Calculated properties

When Be2AlSbTe2 (Cmc21) is calculated with r2SCAN+rVV10, the magnetic moment per atom is 0.00 μB/atom.
We ran DFT-r2SCAN on monoclinic MgZrBr3 (No. 12) and found that its compression modulus is 12 GPa.
We ran r2SCAN+rVV10 on GeSi4C5 (P21) and found that its compression modulus is 223 GPa.
We ran HSE06+D3 on K7AsS2 (Cmcm) and found that its formation enthalpy is -0.93 eV/atom.
When rhombohedral Th3Pt4(14-50) surface (No. 148) is calculated with DFT-r2SCAN, the work function Φ is 3.33 eV.
We ran r2SCAN+U on orthorhombic Ba2MoO5 (No. 62) and found that its elastic shear modulus is 44 GPa and its elastic modulus is 113 GPa.
We ran DFT-r2SCAN on orthorhombic NaNbB2O6 (No. 36) and found that its formation enthalpy is -2.62 eV/atom.
We ran DFT-r2SCAN on Cd2AlTaO6 (R3) and found that its formation enthalpy is -2.43 eV/atom.
We ran DFT-r2SCAN on orthorhombic Ba4Ti6O13N (No. 42) and found that its formation enthalpy is -3.22 eV/atom.
We ran DFT-r2SCAN on the (101) surface of SrTcO3 (Pnma) and found that its surface energy per unit area is 1.39 J/m2.
When SnS (Pnma) is measured, the formation enthalpy is -24 kcal/mol (298 K). We ran r2SCAN+rVV10 on tetragonal stannous sulfide (No. 82) and found that its formation enthalpy is -0.39 eV/atom.
We ran DFT-r2SCAN on orthorhombic LiAl7O2N6 (No. 55) and found that its Wulff shape flatness is 4.33 and its relative area of the most exposed facet family in the Wulff construction is 69 %.
We ran r2SCAN+rVV10 on tetragonal KThIr3Ge3 (No. 129) and found that its magnetic moment per atom is 0.00 μB/atom.
We ran r2SCAN+rVV10 on tetragonal potassium metagallate (No. 122) and found that its formation enthalpy is -2.09 eV/atom.
When trigonal YbBe11Se12 (No. 162) is calculated with DFT-HSE06, the mean atomic volume is 16.0 Å3/atom.
We ran r2SCAN+rVV10 on rhombohedral Ge7SbTe6(0001) surface (No. 148) and found that its surface energy per unit area is 0.16 J/m2.
When Ni9Cu3Zn4N4 (Pm-3m) is calculated with DFT-r2SCAN, the magnetic moment per atom is 0.00 μB/atom.
We ran DFT-r2SCAN on trigonal Ca2YB2N4Cl (No. 164) and found that its mean atomic volume is 16.1 Å3/atom.
We ran r2SCAN+rVV10 on tetragonal BaLaSbO (No. 129) and found that its calculated band-gap energy is 0.46 eV.
When orthorhombic Ba3SnO(100) surface (No. 74) is calculated with r2SCAN+rVV10, the work function Φ is 1.74 eV.
Experimentally, Co2VGa (Fm-3m) has a saturation moment per atom of 0.487 μB (at 4.2 or 5 K). When L21 Co2VGa is calculated with DFT-r2SCAN, the maximum local magnetic moment is 1.12 Bohr magnetons, the J_s is 0.50 T, the abs(P(E_F)) is 100 % and the energy change from FM to the most stable non-FM ordering is 94 meV per magnetic atom.
We ran r2SCAN+rVV10 on monoclinic LiNi4CoO6 (No. 12) and found that its compression modulus is 201 GPa.
When monoclinic Hg2Co12Si16O41Cl8 (No. 8) is calculated with r2SCAN+U+rVV10, the elastic modulus is 70 GPa.
When orthorhombic BaLuYSn2Se(001) surface (No. 59) is calculated with r2SCAN+rVV10, the work function Φ is 1.44 eV.